r²SCAN run on Ba2LaSbO6 (space group R-3) finished: V/N = 16 Å3/atom